Simulation summary

[DFT-PBEsol] cubic Rb2SiF6 in Fm-3m, +1% uniaxial strain along [001], other dimensions held: E_strained − E_unstrained = 0.123 meV/atom, uniaxial normal stress (compression negative) = 0.336 GPa
[SevenNet-0 (machine-learned potential)] LaBiFe₂O₆ in R3, +2% equibiaxial strain in (0001): E_strained − E_unstrained = 8.156 meV/atom, average in-plane stress (σxx + σyy)/2 (tensile > 0) = 5.142 GPa
[PET-OMAD-S (machine-learned potential)] Ti₂HfMoC₄ in C2/m, uniaxially strained by -1.2% along [010]: E_strained − E_unstrained = 1.807 meV/atom, uniaxial normal stress (compression negative) = -4.620 GPa
[DFT-PBEsol] In₈SeS₄Te₃ in Cmm2, uniaxially strained by -1.5% along [001]: E_strained − E_unstrained = 0.697 meV/atom, uniaxial normal stress (compression negative) = -0.549 GPa
[DFT-PBEsol] PbSi₇C₈ in R3m, +1% equibiaxial strain in (0001): E_strained − E_unstrained = 3.300 meV/atom, average in-plane stress (σxx + σyy)/2 (tensile > 0) = 4.922 GPa
[EAM (force field)] Ta₃WMo₃ in R3m, -2.25% equibiaxial strain in (0001): E_strained − E_unstrained = 21.44 meV/atom, average in-plane stress (σxx + σyy)/2 (tensile > 0) = -9.286 GPa
[PET-MAD-S 1.6 (machine-learned potential)] Ge5Si3 in P3m1, +3.6% uniaxial strain along [1-100], other dimensions held: E_strained − E_unstrained = 11.49 meV/atom, uniaxial normal stress (compression negative) = 4.612 GPa
[rigid-ion Morse (force field)] MgZn₃O₄ in Pm, +0.75% equibiaxial strain in (010): E_strained − E_unstrained = 0.887 meV/atom, average in-plane stress (σxx + σyy)/2 (tensile > 0) = 1.621 GPa